{"formula": "appearance of Cl⁺ from gaseous BiCl2 under electron impact (co-products: BiCl + 2 e⁻)", "xc": "ωB97M-V//ωB97X-D3(BJ)", "remark": "not checked against measurements", "thermodynamic energy threshold E_thr at 0 K [eV]": 15.74}
{"formula": "hydrogen-passivated silicon (110) surface outside the reaction site", "case": "reaction SiHCl3(g) → SiHCl2* + Cl* (dissociative adsorption) at two bonded surface atoms (bare Ge and bare Ge), 1.25 nm² simulation cell", "xc": "r2SCAN+rVV10", "d(Si–Ge) at the TS (bond formed) [Å]": 2.79, "d(Cl–Ge) at the TS (bond formed) [Å]": 2.49, "transition-state interatomic distance of the Si–Cl bond broken in the reaction [Å]": 2.23, "lower bound on the imaginary frequency of the transition state [cm⁻¹]": 71}
{"formula": "InGaZnO4 (amorphous)", "case": "In atom (neighbours O at 2.00, 2.13 and 2.15 Å; H at 1.73 Å; nearest metal Zn at 3.29 Å; 1.73 Å from the defect) at an O vacancy holding one H (charge -1; as H on metal; the missing O was bonded to 3 In and 1 Zn; nearest metals Zn at 1.5 Å, Zn at 1.7 Å, Zn at 1.8 Å, Zn at 2.4 Å and Zn at 3.2 Å)", "xc": "DFT (r2SCAN)", "remark": "not checked against measurements; a learned potential made the glass; metals trap two of the electrons, and in HSE06 such forms are almost never as stable as charge +1; includes a lasting rearrangement of the glass; without the cell's charged background, about 0.2 eV higher per unit of positive charge; with the core hole its sign may differ", "initial-state contribution to the In 1s binding energy shift from the average over In atoms in the defect-free film [eV]": 0.01, "defect-induced initial-state shift in the In 1s binding energy of the same atom [eV]": 0.09}
{"formula": "an extra Ru atom in hydrogenated amorphous silicon nitride (SiN:H) with 20% H", "case": "Fermi level at mid-gap", "xc": "PBEsol on r2SCAN geometries", "remark": "not checked against measurements; the glass is a bond-switching model", "q of the most stable charge state [e]": 0.00}
{"formula": "body-centred cubic W(001) / O / body-centred cubic W(001) stack with O at 8.3 × 10¹⁴ cm⁻²", "case": "bottom-to-top order, close-packed directions parallel", "xc": "PBEsol + SOC + Landauer transport", "remark": "the same calculation in r2SCAN missed its lab check on sharp joins of pure metals; an idealized interface; a lower structure may exist", "ASR (area-specific resistance) [fΩ m²]": 1.50, "average electron reflection coefficient [%]": 55.2, "areal Landauer conductance [×10¹⁵ S/m²]": 0.3673}
{"formula": "gas-phase protolysis CoCp(CO)2 + HI → CoI(CO)2 + CpH", "xc": "PBE0-D3(BJ)//ωB97X-D3(BJ)", "remark": "the same calculation in ωB97M-V missed its lab check on activation energies", "298 K activation enthalpy for the triplet channel measured from the separated-reactant asymptote [kJ mol⁻¹]": 47.2}
{"formula": "amorphous In-Ga-Zn oxide (In:Ga:Zn = 1:3:2)", "case": "Ga atom (bonded to 4 O; 2.82 Å from the defect) at interstitial H (charge -1; as a hydroxyl; nearest metals Zn at 2.5 Å, In at 2.7 Å, Ga at 2.8 Å, In at 2.8 Å and In at 3.0 Å)", "xc": "DFT (r2SCAN)", "remark": "not checked against measurements; a learned potential made the glass; metals trap two of the electrons, and in HSE06 such forms are almost never as stable as charge +1; includes a lasting rearrangement of the glass; without the cell's charged background, about 0.2 eV higher per unit of positive charge; with the core hole its sign may differ", "initial-state contribution to the Ga 1s binding energy shift from the average over Ga atoms in the defect-free film [eV]": -0.17, "defect-induced initial-state shift in the Ga 1s binding energy of the same atom [eV]": 0.04}
{"formula": "gas-phase reaction H2 → 2 H", "xc": "r2SCAN-D4//PBE0-D3(BJ)", "remark": "not checked against measurements", "enthalpy of reaction at 298 K [kJ mol⁻¹]": 428.2}
{"formula": "amorphous SiOCN (hydrogen content 11 at.%, cell composition Si40O40N18C10H14)", "case": "reaction Si-C + H2 → Si-H + H-C of one molecule with one Si-C bond, at one 1.98 Å bond picked for a low transition state, with the attacked Si bonded to 2 O, 1 N and 1 C, and the leaving C to 2 H and 2 Si at angles of 97°, 109° and 140° to the bond", "xc": "PBE0-D3(BJ) on r2SCAN+rVV10 geometries", "remark": "the same calculation in r2SCAN+rVV10 missed its lab check on reaction energies; the glass is a bond-switching model", "ΔE_rxn (vs. free molecule + empty glass, negative = favourable) [eV]": -2.27}
{"formula": "gas-phase Cl-loss channel [TiCl(OH)3]⁺ → [Ti(OH)3]⁺ + Cl", "xc": "ωB97M-V//ωB97X-D3(BJ)", "remark": "not checked against measurements", "dissociation energy D_0 [eV]": 1.03}
{"formula": "silicon dangling bond with two Si neighbors and one O neighbor, near the interface between Si(001) and SiO2", "case": "1.2 Å into the Si from interface 1, total charge 0, reaction: Si-H + HF → Si-F + H2", "xc": "r2SCAN + harmonic transition-state theory", "remark": "one path at one site in one model; the reactants have a lower arrangement; only H's modes are counted; no tunnelling; not checked against measurements", "kH/kD for the forward reaction at 125 °C": 3.0, "kH/kD for the forward reaction at 400 °C": 2.1}
{"formula": "the gas-phase ion-pair formation e⁻ + Si(vinyl)F2 → Si(vinyl)F⁺ + F⁻ + e⁻", "xc": "r2SCAN-D4//ωB97X-D3(BJ)", "remark": "not checked against measurements", "thermodynamic energy threshold E_thr at 0 K [eV]": 10.48}